DFT results

single adsorbed Cu atom on Cu(100) surface-alloyed with Mn to 25% of the top layer | transition-state theory on RPBE with PBEsol's prefactor (remark: not checked against measurements; the added element's arrangement is assumed) | rate per path of hopping in the easiest direction (25 °C): 37000 s⁻¹ | rate per path of hopping in the easiest direction (100 °C): 1.5e+06 s⁻¹ | rate per path of hopping in the easiest direction (250 °C): 1e+08 s⁻¹ | rate per path of hopping in the easiest direction (400 °C): 1.1e+09 s⁻¹
platinum adatom on tantalum (110) | transition-state theory on r²SCAN+rVV10 (remark: this method missed its lab check on barriers) | rate per path of hopping in the easiest direction (25 °C): 5.9 s⁻¹ | rate per path of hopping in the easiest direction (100 °C): 1100 s⁻¹ | rate per path of hopping in the easiest direction (250 °C): 410000 s⁻¹ | rate per path of hopping in the easiest direction (400 °C): 1.1e+07 s⁻¹
molybdenum adatom on cobalt (0001) | transition-state theory on RPBE (remark: the same calculation in r2SCAN+rVV10 missed its lab check on barriers; functionals disagree on its spin) | rate per path of hopping in the easiest direction (25 °C): 2.1e+07 s⁻¹ | rate per path of hopping in the easiest direction (100 °C): 2.3e+08 s⁻¹ | rate per path of hopping in the easiest direction (250 °C): 3.5e+09 s⁻¹ | rate per path of hopping in the easiest direction (400 °C): 1.6e+10 s⁻¹
isolated Ru adatom on W(110) under 1.5% biaxial tensile strain | transition-state theory on PBEsol with r²SCAN+rVV10's prefactor (remark: not checked against measurements) | rate per path of hopping in the easiest direction (25 °C): 0.0038 s⁻¹ | rate per path of hopping in the easiest direction (100 °C): 3.3 s⁻¹ | rate per path of hopping in the easiest direction (250 °C): 7400 s⁻¹ | rate per path of hopping in the easiest direction (400 °C): 540000 s⁻¹
single Ru adatom on a bilayer of Ag adopting the in-plane lattice of Ru(0001) | transition-state theory on r²SCAN+rVV10 (remark: not checked against measurements; the adatom is metastable, as it's lower once it enters or rearranges the surface; the added element's arrangement is assumed; the prefactor is assumed, and may be tenfold off; only a scale, as the barrier is under 3 kT) | rate per path of hopping in the easiest direction (25 °C): 1.4e+12 s⁻¹ | rate per path of hopping in the easiest direction (100 °C): 2.4e+12 s⁻¹ | rate per path of hopping in the easiest direction (250 °C): 4.7e+12 s⁻¹ | rate per path of hopping in the easiest direction (400 °C): 7.3e+12 s⁻¹
single Ru adatom on Mo(110) with Ge in a quarter of its top layer | transition-state theory on r²SCAN+rVV10 (remark: not checked against measurements; the added element's arrangement is assumed) | rate per path of hopping in the easiest direction (25 °C): 1.7 s⁻¹ | rate per path of hopping in the easiest direction (100 °C): 430 s⁻¹ | rate per path of hopping in the easiest direction (250 °C): 240000 s⁻¹ | rate per path of hopping in the easiest direction (400 °C): 7.9e+06 s⁻¹
single adsorbed Ir atom on Ir(111) surface-alloyed with Ge to 25% of the top layer | transition-state theory on PBEsol with r²SCAN+rVV10's prefactor (remark: not checked against measurements; the adatom is metastable, as it's lower once it enters or rearranges the surface; the adatom is partly embedded, or the surface buckles under it; the added element's arrangement is assumed) | rate per path of hopping in the easiest direction (25 °C): 12000 s⁻¹ | rate per path of hopping in the easiest direction (100 °C): 610000 s⁻¹ | rate per path of hopping in the easiest direction (250 °C): 5.5e+07 s⁻¹ | rate per path of hopping in the easiest direction (400 °C): 6.6e+08 s⁻¹